| Compound | Space group | Functional | Result |
|---|---|---|---|
| Ca1 H2 O12 P4 | No. 14 | r²SCAN | u_rms(Ca) along a at 298 K 0.104 angstrom; rms vibrational amplitude of Ca in the b direction at 298 K 0.091 angstrom; u_rms of Ca along c at 298 K 0.098 angstrom; u_rms(H) along a at 298 K 0.174 angstrom; rms vibrational amplitude of H in the b direction at 298 K 0.154 angstrom; u_rms of H along c at 298 K 0.166 angstrom |
| CdBeSe2 (cadmium beryllium selenide) | No. 33 | r²SCAN | u_rms(Cd) along a at 298 K 0.121 angstrom; rms vibrational amplitude of Cd in the b direction at 298 K 0.116 angstrom; u_rms of Cd along c at 298 K 0.117 angstrom; u_rms(Be) along a at 298 K 0.106 angstrom; rms vibrational amplitude of Be in the b direction at 298 K 0.105 angstrom; u_rms of Be along c at 298 K 0.104 angstrom |
| sodium orthotitanate | No. 2 | r²SCAN | u_rms(O) along a at 298 K 0.103 angstrom; rms vibrational amplitude of O in the b direction at 298 K 0.103 angstrom; u_rms of O along c at 298 K 0.104 angstrom |
| BiGa2AlSe6 (bismuth gallium aluminum selenide) | No. 15 | r2SCAN+rVV10 | u_rms(Al) along a at 298 K 0.154 angstrom; rms vibrational amplitude of Al in the b direction at 298 K 0.125 angstrom; u_rms of Al along c at 298 K 0.124 angstrom; u_rms(Se) along a at 298 K 0.157 angstrom; rms vibrational amplitude of Se in the b direction at 298 K 0.142 angstrom; u_rms of Se along c at 298 K 0.151 angstrom |
| Na2 O6 Pt1 Te1 | No. 163 | r²SCAN | u_rms of Na along c at 298 K 0.103 angstrom; r.m.s. amplitude of thermal vibration of Na transverse to the c-axis at T = 298 K 0.105 angstrom; u_rms of Pt along c at 298 K 0.073 angstrom; r.m.s. amplitude of thermal vibration of Pt transverse to the c-axis at T = 298 K 0.058 angstrom; u_rms of Te along c at 298 K 0.078 angstrom; r.m.s. amplitude of thermal vibration of Te transverse to the c-axis at T = 298 K 0.059 angstrom |
| CdZnS2 | Pmc21 | r²SCAN | u_rms(Cd) along a at 298 K 0.120 angstrom; rms vibrational amplitude of Cd in the b direction at 298 K 0.118 angstrom; u_rms of Cd along c at 298 K 0.123 angstrom; u_rms(Zn) along a at 298 K 0.114 angstrom; rms vibrational amplitude of Zn in the b direction at 298 K 0.111 angstrom; u_rms of Zn along c at 298 K 0.111 angstrom |
| Sr2CaO3 (strontium calcium oxide) | No. 70 | r²SCAN | u_rms(Sr) along a at 298 K 0.074 angstrom; rms vibrational amplitude of Sr in the b direction at 298 K 0.074 angstrom; u_rms of Sr along c at 298 K 0.074 angstrom; u_rms(Ca) along a at 298 K 0.078 angstrom; rms vibrational amplitude of Ca in the b direction at 298 K 0.079 angstrom; u_rms of Ca along c at 298 K 0.079 angstrom |
| SrAuO2 (strontium gold oxide) | No. 12 | r²SCAN | u_rms(O) along a at 298 K 0.091 angstrom; rms vibrational amplitude of O in the b direction at 298 K 0.096 angstrom; u_rms of O along c at 298 K 0.104 angstrom |